Computed values

Au (111) on top of AgGaTe2 (101); r2SCAN+rVV10 with HSE06 band edges (remark: this method failed a lab check: a barrier's change between two metals on one substrate); electron barrier 0.583 eV; hole barrier 0.476 eV
Co2FeAl (111) on top of MoSe2 (0001); r2SCAN+rVV10 with HSE06 band edges (remark: this method failed a lab check: a barrier's change between two metals on one substrate); electron barrier 0.566 eV; hole barrier 0.835 eV
Ag (111) on top of hexagonal ZnS (0001)A [4H polytype]; r2SCAN+rVV10 with HSE06 band edges (remark: this method failed a lab check: a barrier's change between two metals on one substrate); electron barrier 1.54 eV; hole barrier 1.90 eV [experiment: Ag on ZnS: Schottky barrier for electrons = 1.65 eV (300 K)]
Na (110) on top of GdGaO3 (100); r2SCAN+rVV10 with HSE06 band edges (remark: this method failed a lab check: a barrier's change between two metals on one substrate; 4f levels left out); electron barrier 1.69 eV; hole barrier 4.13 eV
Al (110) on top of GaAs (111)A, lattice match 4; r2SCAN+rVV10 with HSE06 band edges (remark: this method failed a lab check: a barrier's change between two metals on one substrate); electron barrier 0.802 eV; hole barrier 0.504 eV [experiment: Al on GaAs: Schottky barrier for holes = 0.63 eV (300 K, p-type, vacuum-cleaved surface, capacitance-voltage); Al on GaAs (zincblende): Schottky barrier for electrons = 0.8 eV ((001) face, doping type not stated; single-crystalline Al film; independent of initial surface reconstruction)]
P-3m1 Ta2C(10-10) on P63mc AlN(10-10); r2SCAN+rVV10 with HSE06 band edges (remark: this method failed a lab check: a barrier's change between two metals on one substrate); electron barrier 2.59 eV; hole barrier 3.06 eV
CoSi (100) on top of CaHCl (001); r2SCAN+rVV10 with HSE06 band edges (remark: this method failed a lab check: a barrier's change between two metals on one substrate); electron barrier 1.48 eV; hole barrier 3.44 eV
TaSi2 (10-10) on top of SrTiO3 (110); r2SCAN+rVV10 with HSE06 band edges (remark: this method failed a lab check: a barrier's change between two metals on one substrate); electron barrier 0.0978 eV; hole barrier 3.24 eV